First-principles data

Crystal	Symmetry	System	Functional	Remark	Result
MoN (molybdenum mononitride)	Pnma, No. 62	one Cl atom captured by the N monovacancy, chlorine with 6 Mo and 7 N in its coordination shell	DFT-r2SCAN	not checked against measurements; the small cell strains the interstitial, raising its energy	vacancy trapping energy of interstitial chlorine neglecting zero-point energy (positive when trapping is favorable) 4.21 eV; binding energy Eb between the vacancy and the Cl interstitial (zero-point vibrations included, positive if binding is favourable) 4.21 eV
V2AlC (vanadium aluminum carbide)	P63/mmc, No. 194	one Cl atom captured by the Al monovacancy, Cl in 3-fold V coordination	PBEsol on rescaled r2SCAN geometries	not checked against measurements	vacancy trapping energy of interstitial chlorine neglecting zero-point energy (positive when trapping is favorable) 3.96 eV; energy released when the vacancy captures an interstitial Cl atom (positive if exothermic, with r²SCAN zero-point correction) 3.97 eV
Ti2AlC	P63/mmc, No. 194	one Cl atom captured by the Ti monovacancy, 3-fold Ti-coordinated Cl, one Al atom transferred from the Al to the Ti sublattice	PBEsol on rescaled r2SCAN geometries	not checked against measurements; the lone vacancy reconstructs, with one Al atom moved from its own site to a site of Ti	vacancy trapping energy of interstitial chlorine neglecting zero-point energy (positive when trapping is favorable) 3.58 eV; energy released when the vacancy captures an interstitial Cl atom (positive if exothermic, with r²SCAN zero-point correction) 3.59 eV